Relaxed structures from a DFT study of Ca on Zr's site next to Si on Zr's site in ZrO2 (P21/c)

They can include metastable forms, forms that only their symmetry keeps from distorting, and reference structures, such as a clean host or a free molecule. Many lattices were held, and may come from another functional. Learned potentials proposed many of the starting structures, and made any amorphous part.

A supercell with the defect (1 Ca, 96 O, 1 Si and 46 Zr atoms, charge -1, net moment 1 μB), relaxed in HSE06:
144
Lattice="-4.2917 -10.4497 -5.2508 4.2917 -10.4497 5.2508 -11.1685 5.2249 5.2802" pbc="T T T"
Zr -3.372 -10.221 -3.708
O -5.006 -9.152 -2.828
O -4.588 -6.451 -2.583
O -4.491 -11.776 -2.49
O -2.531 -9.628 -1.921
O -2.543 -14.688 -1.845
O -7.768 -9.539 -1.849
O -2.623 -4.409 -1.749
Zr -6.024 -10.613 -1.514
Zr -6.071 -5.451 -1.507
Zr -3.806 -13.26 -1.081
Zr -8.959 -8.063 -1.097
Ca -3.737 -7.972 -1.139
O -2.095 -17.355 -0.77
O -2.098 -12.162 -0.763
O -7.246 -12.146 -0.777
O -12.415 -6.946 -0.79
O -7.267 -6.934 -0.773
O -0.248 -19.616 -0.176
O -1.494 -7.025 -0.204
O -5.367 -14.401 -0.093
O -0.214 -14.438 -0.104
O -10.528 -9.189 -0.128
O -10.531 -3.957 -0.129
O -5.381 -3.914 -0.116
O -0.243 -3.949 -0.08
O -5.456 -9.237 -0.031
O -4.905 -11.739 0.14
O -10.08 -6.499 0.131
O -4.974 -6.408 0.174
O -3.031 -13.971 0.802
O -8.21 -8.735 0.8
O -13.343 -3.542 0.768
O -8.189 -3.525 0.784
O -3.031 -3.55 0.79
O -3.06 -8.706 0.921
Zr -1.342 -18.065 1.118
Zr -6.49 -12.832 1.105
Zr -1.339 -12.814 1.115
Zr -11.626 -7.637 1.114
Zr -6.458 -7.637 1.099
Zr -11.654 -2.408 1.126
Zr -6.482 -2.403 1.121
Zr -1.339 -2.371 1.123
Si -1.841 -7.713 1.301
Zr 0.884 -10.178 1.442
Zr -9.383 -10.227 1.541
Zr -4.298 -10.228 1.54
Zr -9.372 -5.031 1.521
Zr -4.251 -5.005 1.54
Zr -4.224 0.241 1.497
Zr 0.889 -15.49 1.565
Zr -4.243 -15.442 1.551
Zr 0.905 -4.968 1.603
O -2.562 -11.331 1.85
O -12.828 -6.184 1.805
O -7.69 -0.904 1.84
O -2.558 -0.91 1.834
O -2.61 -16.606 1.866
O -7.692 -11.363 1.874
O -7.677 -6.154 1.861
O -2.523 -6.36 1.979
O -12.93 -1.056 2.059
O -0.796 -8.658 2.224
O -5.819 -14.321 2.52
O -0.612 -14.255 2.523
O -10.947 -9.121 2.525
O -10.92 -3.898 2.456
O -5.782 -3.906 2.496
O -0.668 -3.823 2.537
O -5.801 1.329 2.48
O -5.835 -9.099 2.564
O -10.511 -1.355 2.729
O -5.383 -17.017 2.779
O -10.497 -11.792 2.767
O -5.359 -11.78 2.762
O -0.239 -11.673 2.76
O -10.474 -6.598 2.761
O -5.343 -6.573 2.786
O -5.363 -1.362 2.759
O -0.061 -6.313 2.932
O 1.555 -9.501 3.344
O -8.63 -14.752 3.408
O -3.475 -14.748 3.423
O -8.625 -9.549 3.441
O -8.572 -4.325 3.388
O -3.44 -4.33 3.39
O -8.638 0.895 3.433
O -3.517 -9.555 3.455
Zr -6.937 -15.897 3.744
Zr -12.076 -5.478 3.703
Zr -6.914 -5.471 3.743
Zr -6.917 -0.23 3.734
Zr -12.051 -10.664 3.757
Zr -6.928 -10.662 3.761
Zr -1.84 -10.687 3.757
Zr -1.736 -5.447 3.794
Zr -12.002 -0.2 3.779
Zr 0.471 -7.953 4.112
Zr -9.814 -2.896 4.13
Zr -9.844 -13.283 4.17
Zr -4.697 -13.288 4.163
Zr 0.473 -13.27 4.161
Zr -9.836 -8.073 4.198
Zr -4.683 -8.052 4.196
Zr -4.643 -2.835 4.151
Zr -9.832 2.4 4.204
O 2.16 -12.141 4.449
O -2.98 -12.152 4.487
O -8.147 -12.118 4.535
O -8.124 -6.946 4.508
O -2.992 -6.914 4.533
O -8.094 -1.72 4.46
O -1.087 -9.163 5.036
O -11.201 -4.139 5.017
O -6.208 -3.962 5.122
O -6.25 -9.183 5.189
O -10.636 -1.187 5.29
O -10.917 -11.738 5.399
O -5.793 -11.727 5.387
O -0.644 -11.721 5.389
O -10.913 -6.592 5.439
O -5.799 -6.504 5.416
O -0.664 -6.496 5.431
O -5.766 -1.27 5.387
O -10.968 3.956 5.396
O 1.222 -8.717 6.007
O -9.001 -3.529 6.025
O -3.887 -3.528 6.034
O -9.029 -8.793 6.103
O -3.91 -8.749 6.072
O -9.05 1.709 6.051
Zr -7.376 -7.611 6.393
Zr -2.216 -7.611 6.38
Zr -7.35 -2.372 6.356
Zr -5.104 -10.241 6.806
Zr -5.114 -4.993 6.787
O -8.584 -6.095 7.09
O -3.42 -6.13 7.116
O -8.539 -0.895 7.124
O -6.696 -9.134 7.824
O -6.684 -3.881 7.753
O -6.265 -6.566 8.035
Zr -7.834 -5.418 8.982
